Crystal & System & Functional & Remark & Enthalpy difference with respect to the P6/mmm structure [meV per atom] \\
\hline
face-centered cubic Ti & P = 2 GPa & AM05 & doubtful: it includes the strain energy of another functional's geometry & 73.61 \\